When an ordered monolayer of the phosphonic acid C11H26NO3P (R-PO(OH)2 → RPO3H* + H*, R = 11-aminoundecyl, H* on a surface anion) on bare wurtzite ZnO(10-10) (3.98 molecules per nm², 2 per cell) is calculated with rev-vdW-DF2 (remark: this kind of calculation missed its lab check; such tilts were far too large; a proton has passed between the heads, so the equation gives their average form), the mean tilt of the tails from the surface normal is 44.5 degrees.